r2SCAN run on amorphous InGaZnO4 (cooled at 3 K/ps), Zn atom (bonded to 4 O; 3.28 Å from the defect) at interstitial H (charge -1; as a hydroxyl; nearest metals Ga at 2.4 Å, In at 2.5 Å, In at 2.8 Å, In at 3.2 Å and Zn at 3.3 Å) (remark: not checked against measurements; a learned potential made the glass; it may ionize in a larger cell; metals trap two of the electrons, and in HSE06 such forms are almost never as stable as charge +1; includes a lasting rearrangement of the glass; without the cell's charged background, about 0.2 eV higher per unit of positive charge; with the core hole its sign may differ) finished: initial-state contribution to the Zn 1s binding energy shift from the average over Zn atoms in the defect-free film = 0.43 eV, initial-state Zn 1s core-level shift (CLS) from the same atom's binding energy in the pristine structure = 0.07 eV